Computed values

Q: What does r²SCAN+rVV10 give for Pca2₁ ZrO2 with 12.5% Al on cation sites and compensating vacancies on 3.12% of O sites, dopants filling adjacent cation planes perpendicular to the b axis in turn (unclamped Zr28Al4O62 supercell, homogeneous polarization inversion via centrosymmetric Pbcm, O shifting across the cation planes) (remark: this method missed its lab check; the polar phase is strongly distorted; includes an atom's hop to another site; real films switch at far lower fields)?
A: The E_c,int from the path's maximum slope, forward direction is 16.5 MV/cm and the backward-switching intrinsic E_c, from the steepest gradient of the energy–polarization path is 19.5 MV/cm.

Q: What does DFT-LDA give for ZrO2 in the polar orthorhombic Pca2_1 structure with Mg replacing 3.12% of the cations and O vacancies on 1.56% (compensating) and 1.56% (uncompensated) of the O sites (σ = 0, one Zr31MgO62 SQS supercell, coherent polarization reversal with polar/spacer layer exchange) (remark: the same calculation in r2SCAN+rVV10 missed its lab check; real films switch at far lower fields)?
A: The E_c,int from the path's maximum slope, forward direction is 8.5 MV/cm and the backward-switching intrinsic E_c, from the steepest gradient of the energy–polarization path is 7.1 MV/cm.

Task: estimate the r²SCAN+rVV10 result for polar orthorhombic (Pca21) HfO2 with Y on 6.25% of the cation sites and compensating vacancies on 1.56% of the O sites ((111) film, 0% biaxial strain, Hf30Y2O63 SQS cell, homogeneous polarization switching via the tetragonal phase) (remark: this method missed its lab check; real films switch at far lower fields).
Answer: E_c,int from the path's maximum slope, forward direction 14.7 MV/cm and backward-switching intrinsic E_c, from the steepest gradient of the energy–polarization path 13.5 MV/cm

Task: estimate the GGA-PBEsol result for wurtzite AlN co-doped with Be (4.17% of cation sites) and Ti (4.17% of cation sites) (unstressed, one Al44Be2Ti2N48 SQS, uniform polarity inversion across the flat-layer hexagonal state) (remark: the same calculation in r2SCAN+rVV10 missed its lab check; real films switch at far lower fields).
Answer: E_c,int from the path's maximum slope, forward direction 23.6 MV/cm and backward-switching intrinsic E_c, from the steepest gradient of the energy–polarization path 23.0 MV/cm

Task: estimate the DFT-LDA result for Hf0.5Zr0.5O2 (Pca2₁) doped with Sn at 6.25% of the cation sublattice ((001) film, 0% biaxial strain, Hf15Zr15Sn2O64 SQS cell, homogeneous polarization switching via the tetragonal phase) (remark: the same calculation in r2SCAN+rVV10 missed its lab check; real films switch at far lower fields).
Answer: E_c,int from the path's maximum slope, forward direction 12.9 MV/cm and backward-switching intrinsic E_c, from the steepest gradient of the energy–polarization path 14.8 MV/cm

Task: estimate the r²SCAN+rVV10 result for polar orthorhombic (Pca21) Hf0.25Zr0.75O2 with Mg on 3.12% of the cation sites and compensating vacancies on 1.56% of the O sites (0 GPa, one Zr24Hf7MgO63 quasirandom supercell, spatially uniform +P to −P switching, tetragonal pathway) (remark: this method missed its lab check; real films switch at far lower fields).
Answer: E_c,int from the path's maximum slope, forward direction 10.2 MV/cm and backward-switching intrinsic E_c, from the steepest gradient of the energy–polarization path 8.2 MV/cm

Q: What does DFT-LDA give for polar orthorhombic (Pca21) HfO2 with uncompensated vacancies on 3.12% of the O sites ((111) film at 0% biaxial strain, Hf32O62 cell, uniform polarization reversal with oxygen crossing the cation planes, through Pbcm) (remark: the same calculation in r2SCAN+rVV10 missed its lab check; real films switch at far lower fields)?
A: The E_c,int from the path's maximum slope, forward direction is 17.0 MV/cm and the backward-switching intrinsic E_c, from the steepest gradient of the energy–polarization path is 17.0 MV/cm.

Q: What does r²SCAN+rVV10 give for HfO2 (Pca2₁) doped with Ti at 6.25% of the cation sublattice ((001) thin film, in-plane biaxial strain 0%, one Hf30Ti2O64 quasirandom supercell, homogeneous ferroelectric switching along the polar/spacer layer-exchange path) (remark: this method missed its lab check; real films switch at far lower fields)?
A: The E_c,int from the path's maximum slope, forward direction is 23.3 MV/cm and the backward-switching intrinsic E_c, from the steepest gradient of the energy–polarization path is 21.6 MV/cm.

Task: estimate the DFT-LDA result for polar orthorhombic (Pca21) Hf0.5Zr0.5O2 with Mg on 6.25% of the cation sites and compensating vacancies on 3.12% of the O sites (ε = +2% (biaxial), (001) film, Hf15Zr15Mg2O62 SQS supercell, uniform P reversal, oxygen moving across the cation planes via a Pbcm structure) (remark: the same calculation in r2SCAN+rVV10 missed its lab check; real films switch at far lower fields).
Answer: E_c,int from the path's maximum slope, forward direction 27.0 MV/cm and backward-switching intrinsic E_c, from the steepest gradient of the energy–polarization path 11.8 MV/cm

Q: What does r²SCAN give for wurtzite AlN co-doped with Be (4.17% of cation sites) and Sn (4.17% of cation sites) (unstressed, one Al44Be2Sn2N48 SQS, uniform polarity inversion across the flat-layer hexagonal state) (remark: the same calculation in r2SCAN+rVV10 missed its lab check; real films switch at far lower fields)?
A: The E_c,int from the path's maximum slope, forward direction is 31.2 MV/cm and the backward-switching intrinsic E_c, from the steepest gradient of the energy–polarization path is 31.7 MV/cm.

Task: estimate the r²SCAN+rVV10 result for orthorhombic Pca2₁ Hf0.5Zr0.5O2 ((101) thin film, in-plane biaxial strain 0%, one Hf16Zr16O64 quasirandom supercell, homogeneous ferroelectric switching along the polar/spacer layer-exchange path) (remark: this method missed its lab check; another path to the same state is lower; real films switch at far lower fields).
Answer: E_c,int from the path's maximum slope, forward direction 15.2 MV/cm and backward-switching intrinsic E_c, from the steepest gradient of the energy–polarization path 14.8 MV/cm

Q: What does DFT-LDA give for polar orthorhombic (Pca21) HfO2 with In on 6.25% of the cation sites and compensating vacancies on 1.56% of the O sites (ε = +2% (biaxial), (001) film, Hf30In2O63 SQS supercell, uniform P reversal, oxygen moving across the cation planes via a Pbcm structure) (remark: the same calculation in r2SCAN+rVV10 missed its lab check; real films switch at far lower fields)?
A: The E_c,int from the path's maximum slope, forward direction is 19.3 MV/cm and the backward-switching intrinsic E_c, from the steepest gradient of the energy–polarization path is 16.8 MV/cm.

Task: estimate the r²SCAN+rVV10 result for polar orthorhombic (Pca21) Hf0.5Zr0.5O2 with Er on 6.25% of the cation sites and compensating vacancies on 1.56% of the O sites ((001) thin film, in-plane biaxial strain 0%, one Hf15Zr15Er2O63 quasirandom supercell, homogeneous ferroelectric switching along the polar/spacer layer-exchange path) (remark: this method missed its lab check; real films switch at far lower fields).
Answer: E_c,int from the path's maximum slope, forward direction 10.8 MV/cm and backward-switching intrinsic E_c, from the steepest gradient of the energy–polarization path 8.6 MV/cm

Q: What does DFT-LDA give for polar orthorhombic (Pca21) ZrO2 with Ba on 3.12% of the cation sites and W on 3.12% of the cation sites (stress-free, one quasi-random Zr30BaWO64 cell, uniform polarization reversal with oxygen crossing the cation planes, through Pbcm) (remark: the same calculation in r2SCAN+rVV10 missed its lab check; real films switch at far lower fields)?
A: The E_c,int from the path's maximum slope, forward direction is 13.9 MV/cm and the backward-switching intrinsic E_c, from the steepest gradient of the energy–polarization path is 16.7 MV/cm.

Q: What does GGA-PBEsol give for polar orthorhombic (Pca21) Hf0.5Zr0.5O2 with Ca on 6.25% of the cation sites and compensating vacancies on 3.12% of the O sites ((111) film, 0% biaxial strain, Hf15Zr15Ca2O62 SQS cell, homogeneous polarization switching via the tetragonal phase) (remark: the same calculation in r2SCAN+rVV10 missed its lab check; the tetragonal structure is distorted; real films switch at far lower fields)?
A: The E_c,int from the path's maximum slope, forward direction is 11.6 MV/cm and the backward-switching intrinsic E_c, from the steepest gradient of the energy–polarization path is 8.2 MV/cm.

Q: What does r²SCAN give for cation-deficient wurtzite AlN with 2.08% of cation sites vacant to compensate Hf on 6.25% of cation sites (biaxially strained (+2%) (0001) film, single Al44Hf3N48 SQS, coherent polarization reversal through the layered hexagonal phase) (remark: the same calculation in r2SCAN+rVV10 missed its lab check; real films switch at far lower fields)?
A: The E_c,int from the path's maximum slope, forward direction is 22.1 MV/cm and the backward-switching intrinsic E_c, from the steepest gradient of the energy–polarization path is 22.3 MV/cm.